## AlCuNi in Cmcm
PBEsol results
calculated E_g: 0.0 eV

## manganese monoboride (MnB) in Cmcm, (001) slab, 4.4 Å thick layer
HSE06 results
net magnetic moment μ: 1.4 μB per atom

## chalcopyrite MgSiP2 in I-42d, Sb substituting for P, 1 in 32
HISS results
calculated largest gap near E_F: 2.111 eV
calculated highest occupied to lowest unoccupied eigenvalue gap: 2.111 eV
observed: undoped MgSiP2 (chalcopyrite, I-42d): band gap 2.03 eV

## GaMo2W in P42/mmc
vdW-DF2 results
atomic volume: 16 Å³ per atom

## (110) AlFeO4 surface in I41md, 8.7 Å thick layer
HSEsol results
remark: not the ground state
conduction band minimum below the vacuum level: 7.3 eV

## indium gallium zinc oxide (InGaZnO4) in R3m, Fe_{In}, 1/4 substitution
r2SCAN+rVV10 results
substitutional energy: 1.1 eV

## MgCu2SiS4 in Pmn21, Ga substituting for Mg, 1 in 4
SevenNet-0 (machine-learned potential) results
substitutional energy: 1.8 eV

## B2 AlY, neutral Al_{Y}, supercell of 32 atoms, under aluminum-rich conditions
LAK results
remark: doubtful: it includes the strain energy of another functional's geometry
formation enthalpy: 0.3 eV

## α-tungstic oxide in P4/nmm
r2SCAN results
isotropic aggregate V_S: 3.814 km/s
Debye temperature from elastic constants: 523.6 K
observed: WO3 (phase not stated): Debye temperature 380 K (1 to 55 K, calorimetric, heat capacity)

## (100) Ni2CoMoSi5 surface in I-4m2, 5.6 Å thick layer
vdW-DF2 results
remark: doubtful: it includes the strain energy of another functional's geometry
surface energy: 1.2 J/m²

## Nb2PbBa2O8 in R-3m
sX-LDA results
remark: doubtful: it includes the strain energy of another functional's geometry
energy of mixing ΔE_mix (reference states: Ba3Nb2O8 and Pb3Nb2O8, both in space group R-3m): 17.72 meV atom⁻¹

## GaCoMo in I4mm, neutral Mo_{Ga}, 27-atom host supercell
HSE06 results
remark: doubtful
total magnetic moment per cell: 14.82 μ_B